First-principles data

* NbP(001) [I41md]/Ga2Te5(101) [I4/m] stack: r2SCAN+rVV10 interface dipole Δ -0.46 eV
* I4/mmm HfH2(112) on Ia-3 In2O3(100): r2SCAN+rVV10 interface dipole Δ -1.43 eV
* Sb2TeSe2(0001) [R3m]/PtS2(0001) [P-3m1] stack: r2SCAN+rVV10 interface dipole Δ -0.52 eV
* AgCoO2(0001) [P63/mmc]/HfO2(011) [Pbca] stack: r2SCAN+rVV10 interface dipole Δ 1.59 eV
* CaCl2(100) [Pnnm]/Sb2TeSe2(0001) [R3m] stack: r2SCAN+rVV10 interface dipole Δ 0.32 eV
* Ge4As2Te7(0001) [R-3m]/MoTe2(0001) [P63/mmc] stack: r2SCAN+rVV10 interface dipole Δ 0.01 eV
* P21/m TaSe3(001) on Ia-3d Y3Al5O12(110): r2SCAN+rVV10 interface dipole Δ 1.22 eV
* I-42d CaGeN2(101) on C2/c SrGa4O7(100): r2SCAN+rVV10 interface dipole Δ -2.75 eV
* LaCuOS(001) [P4/nmm]/SrHfO3(010) [Pnma] stack: r2SCAN+rVV10 interface dipole Δ 2.96 eV
* AlInP2(001) [P-4m2] [zincblende (100)]/GaAs(100) [F-43m] stack, fit 2: r2SCAN+rVV10 interface dipole Δ 0.15 eV
* bilayer with phosphorene on top of PdSe2: r2SCAN+rVV10 interface dipole Δ -0.024 eV
* bilayer with SiH on top of antimonene: r2SCAN+rVV10 interface dipole Δ -0.074 eV
* In(110) [I4/mmm]/CaAl4O7(11-1) [C2/c] stack: r2SCAN+rVV10 interface dipole Δ -0.57 eV
* LaTe(100) [Fm-3m]/Cu3NbS4(110) [P-43m] stack: r2SCAN+rVV10 interface dipole Δ -2.73 eV
* Cu6Sn5(110) [C2/c]/Ga2Te5(101) [I4/m] stack: r2SCAN+rVV10 interface dipole Δ -0.22 eV
* Y2Ge2O7(100) [P43212]/Y2SiO5(10-1) [C2/c] stack: r2SCAN+rVV10 interface dipole Δ 0.03 eV